Calculated properties

According to PBEsol on HSE06 geometries, a Si dangling bond (backed by three Si) with added F (charge 0; 0.1 Å into the Si from the interface; nearest its centre are F at 0.8 Å, Si at 0.8 Å and Si at 2.7 Å) in a stack of SiO2/Si(001) (model 3) (remark: atoms' shifts narrowly missed their lab check; one small model of the interface) has a defect-induced initial-state Si 2p core-level shift for one atom 3.4 Å from the defect center of -0.08 eV, a defect-induced O 1s core-level binding energy shift (initial-state approximation, single atom at 3.6 Å from the defect centre, lower-valued of 2 groups there) of -0.12 eV, a defect-induced O 1s core-level binding energy shift (initial-state approximation, single atom at 3.6 Å from the defect centre, higher-valued of 2 groups there) of -0.06 eV, an initial-state contribution to the defect-induced O 1s binding-energy shift ΔEB, averaged over 2 atoms at a distance of 3.9 Å from the defect center of -0.03 eV, a defect-induced initial-state Si 2p core-level shift for one atom 4.0 Å from the defect center of -0.09 eV and a defect-induced initial-state Si 2p core-level shift for one atom 4.1 Å from the defect center of 0.03 eV.
According to PBEsol on HSE06 geometries, a Si dangling bond (backed by two Si and one O) (charge -1; 0.1 Å into the Si from the Si/SiO2 interface at the channel's lower face; nearest its centre are Si at 0.0 Å, O at 1.7 Å and Si at 2.4 Å) in a stack of HfO2-on-SiO2 dielectric stack on the (001) surface of silicon (remark: atoms' shifts narrowly missed their lab check; one small model of the interface) has a defect-induced initial-state Si 2p core-level shift for one atom 0.0 Å from the defect center of -1.04 eV, a defect-induced initial-state O 1s core-level shift for one atom 1.7 Å from the defect center of -0.68 eV, an initial-state contribution to the defect-induced Si 2p binding-energy shift ΔEB, averaged over 2 atoms at a distance of 2.4 Å from the defect center of -0.48 eV, a defect-induced initial-state Si 2p core-level shift for one atom 3.3 Å from the defect center of -0.38 eV, an initial-state contribution to the defect-induced Si 2p binding-energy shift ΔEB, averaged over 2 atoms at a distance of 3.9 Å from the defect center of -0.32 eV and a defect-induced initial-state O 1s core-level shift for one atom 3.9 Å from the defect center of 0.00 eV.